Simulation summary

Formula	Space group	System	Method	Remark	Substitutional energy [eV]
NiVP	P$\bar{6}$2m, no. 189	$\mathrm{Se_{P}}$ (3-fold site), 1/9 substitution	r²SCAN	-	2.03
AlAu$_3$Y$_4$	Pmm2, no. 25	$\mathrm{Cd_{Au}}$ (site 1 of 3), 1/12 substitution	vdW-DF-C09	doubtful: it includes the strain energy of another functional's geometry	1.09